Calculations on B2 YRh with PBE0 yield a local spin moment on Rh of 0.00 Bohr magnetons. Calculations on pyrite-type RhSe2 with revTPSS yield a local spin moment on Rh of 0.00 Bohr magnetons.